substitutional Sn on an In site with added H near the amorphous HfO2/amorphous In2O3 interface, 3.0 Å into the a-In2O3 from interface 1; r2SCAN meta-GGA (remark: one site in one model; this method missed its lab check); O–H interatomic distance, q = +4: 0.978 Å; oxygen–hydrogen harmonic stretching wavenumber, charge state +4: 3508 cm⁻¹; anharmonic O-H stretch LVM frequency, charge state +4: 3282 cm⁻¹; harmonic O-D stretch wavenumber at charge state +4: 2554 cm⁻¹; anharmonic O-D stretch wavenumber at charge state +4: 2434 cm⁻¹
single oxygen vacancy co-decorated with H and F near the amorphous Al2O3/amorphous InGaZnO4 heterointerface, 0.7 Å into the a-InGaZnO4 from interface 2; r2SCAN meta-GGA (remark: one site in one model; this method missed its lab check); O–H interatomic distance, q = +2: 0.972 Å; oxygen–hydrogen harmonic stretching wavenumber, charge state +2: 3644 cm⁻¹; anharmonic O-H stretch LVM frequency, charge state +2: 3449 cm⁻¹; harmonic O-D stretch wavenumber at charge state +2: 2653 cm⁻¹; anharmonic O-D stretch wavenumber at charge state +2: 2549 cm⁻¹
V_O–2H complex near the interface of a-HfO2 on a-InGaZn4O7, 1.8 Å into the a-InGaZn4O7 from interface 1; r2SCAN meta-GGA (remark: one site in one model; the passivant doesn't stay bonded at the defect; this method missed its lab check); O–H interatomic distance, q = +4: 1.010 Å; oxygen–hydrogen harmonic stretching wavenumber, charge state +4: 2830 cm⁻¹; anharmonic O-H stretch LVM frequency, charge state +4: 2312 cm⁻¹; harmonic O-D stretch wavenumber at charge state +4: 2060 cm⁻¹; anharmonic O-D stretch wavenumber at charge state +4: 1799 cm⁻¹
Sn on Ga's site with added H near the interface of amorphous Al2O3 on amorphous InGa3Zn2O8, 6.3 Å into the amorphous InGa3Zn2O8 from interface 1; r2SCAN meta-GGA (remark: one site in one model; its depth differs with its charge; this method missed its lab check); O–H interatomic distance, q = +2: 1.000 Å; oxygen–hydrogen harmonic stretching wavenumber, charge state +2: 2999 cm⁻¹; anharmonic O-H stretch LVM frequency, charge state +2: 2583 cm⁻¹; harmonic O-D stretch wavenumber at charge state +2: 2183 cm⁻¹; anharmonic O-D stretch wavenumber at charge state +2: 1968 cm⁻¹
V_O–NH complex near the a-SiO2/a-InGaZnO4 interface (model 2), 6.6 Å into the a-InGaZnO4 from interface 1; r2SCAN meta-GGA (remark: one site in one model; the passivant doesn't stay bonded at the defect; this method missed its lab check); O–H interatomic distance, q = 0: 0.984 Å; oxygen–hydrogen harmonic stretching wavenumber, charge state 0: 3397 cm⁻¹; anharmonic O-H stretch LVM frequency, charge state 0: 3141 cm⁻¹; harmonic O-D stretch wavenumber at charge state 0: 2473 cm⁻¹; anharmonic O-D stretch wavenumber at charge state 0: 2338 cm⁻¹